DFT results

r2SCAN predicts that V2Mn3Si [Cmmm] has a shear modulus of 84.7 GPa, a Young's modulus of 200 GPa, a Poisson ratio of 0.18, a density of 6.15 g/cm³, a hydrostatic bulk modulus of 103 GPa and a universal anisotropy index of 0.69. r²SCAN+rVV10 gives C4H14CdCl4N2 [P2_1/c, No. 14] an electron mass within layers of 0.62 m_e, an electron density of states mass of 0.92 m_e, an effective density of conduction states at 300 K of 2.2e+19 per cm³, a distance to the next conduction band of 1.92 eV, a hole mass of 3.8 m_e and a hole mass within layers of 2.9 m_e. r²SCAN+rVV10 shifted to the HSE06 gap gives PaOBr3 [C2/m, No. 12] an onset of direct absorption at 1 per μm of 3.15 eV, a computed onset above band gap of 0.02 eV, an onset of direct absorption at 10 per μm of 3.61 eV, a direct absorption at 589 nm of 0.00 per μm and an efficiency of an ideal solar cell 0.5 μm thick by direct absorption of 3.0 %. r²SCAN+rVV10 predicts that Cs3LiNp3S8 [R-3m] has a volume of 30 Å³/atom. r2SCAN gives K8ThMo6O24 [P-1, No. 2] a mean electron mass of 31.00 m_e. r²SCAN+U gives Cs2KMnF6 [I4/mmm] a bulk modulus of 39 GPa. r2SCAN predicts that IrCuGa2 [Cmme, No. 67] has a resistivity times mean free path along worst axis of 117 ×10⁻¹⁶ Ω m². r²SCAN+rVV10 gives Rb2SrMgI6 [R-3, No. 148] a mean Bader basin volume (Rb) of 32.6 Å³, a mean Bader basin volume (Sr) of 20.1 Å³, a mean Bader basin volume (Mg) of 6.6 Å³ and a mean Bader basin volume (I) of 56.1 Å³.